DFT results

PBEsol+DMFT predicts that a neutral B vacancy in ScMnFeB2 (I-4m2) (25-atom cell) has a largest lasting moment of a d shell in the paramagnet of 1.428 μB and a largest instantaneous moment of a d shell of 2.361 μB.
PBEsol+DMFT gives a neutral B-on-Ge antisite in Co6BGe2 (P-62m) (27-atom cell) a largest lasting moment of a d shell in the paramagnet of 0.559 μB and a largest instantaneous moment of a d shell of 1.521 μB.
PBEsol+DMFT predicts that the (001) surface of Ni5Si (#59) (9.8 Å slab) has a largest lasting moment of a d shell in the paramagnet of 0.397 μB, a largest instantaneous moment of a d shell of 1.024 μB and a mass enhancement of the quasiparticles of 1.873.
PBEsol+DMFT predicts that a Li dopant on a Mg site in Mg2Pt9Ni (#123) (substituted fraction x = 1/8) has a largest lasting moment of a d shell in the paramagnet of 0.383 μB and a largest instantaneous moment of a d shell of 1.054 μB.
PBEsol+DMFT predicts that the (110) surface of HfVAu4 (#123) (4.9 Å slab) has a largest lasting moment of a d shell in the paramagnet of 2.877 μB and a largest instantaneous moment of a d shell of 3.152 μB.
PBEsol+DMFT predicts that a P dopant on a Te site in CrPd5Te (#123) (substituted fraction x = 1/4) (remark: not the ground state) has a largest lasting moment of a d shell in the paramagnet of 4.522 μB and a largest instantaneous moment of a d shell of 4.584 μB.
PBEsol+DMFT gives the (010) surface of Fe2Nb2O7 (#12) (8.1 Å slab) a largest lasting moment of a d shell in the paramagnet of 3.852 μB and a largest instantaneous moment of a d shell of 3.875 μB.
PBEsol+DMFT predicts that the (110) surface of CoCu2Al2 (#107) (8.4 Å slab) has a largest lasting moment of a d shell in the paramagnet of 0.883 μB, a largest instantaneous moment of a d shell of 1.566 μB and a mass enhancement of the quasiparticles of 1.890.
PBEsol+DMFT gives W4Ru3Ir (#42) a largest lasting moment of a d shell in the paramagnet of 0.090 μB, a largest instantaneous moment of a d shell of 1.525 μB and a mass enhancement of the quasiparticles of 1.054.
PBEsol+DMFT gives WCrFeAl (F-43m) a largest lasting moment of a d shell in the paramagnet of 0.616 μB and a largest instantaneous moment of a d shell of 1.941 μB.
PBEsol+DMFT predicts that Ta4FeRh (#124) has a largest lasting moment of a d shell in the paramagnet of 0.186 μB, a largest instantaneous moment of a d shell of 1.724 μB and a mass enhancement of the quasiparticles of 1.088.
PBEsol+DMFT gives a neutral Mg monovacancy in MgNiIn5 (#123) (28-site supercell) a largest lasting moment of a d shell in the paramagnet of 0.058 μB and a largest instantaneous moment of a d shell of 0.957 μB.
PBEsol+DMFT predicts that V substituting for Si in ε-FeSi (P213) (1 in 16) has a largest lasting moment of a d shell in the paramagnet of 0.593 μB and a largest instantaneous moment of a d shell of 1.811 μB.
PBEsol+DMFT gives LiFeHf2O6 (R3) a largest lasting moment of a d shell in the paramagnet of 4.720 μB and a largest instantaneous moment of a d shell of 4.746 μB.
PBEsol+DMFT gives a neutral Fe-on-Hf antisite in HfFe2Al (#123) (32-site supercell) a largest lasting moment of a d shell in the paramagnet of 2.150 μB and a largest instantaneous moment of a d shell of 2.512 μB.
PBEsol+DMFT predicts that Ni5PbAs (P4/mmm) has a largest lasting moment of a d shell in the paramagnet of 0.068 μB, a largest instantaneous moment of a d shell of 0.980 μB and a mass enhancement of the quasiparticles of 1.425.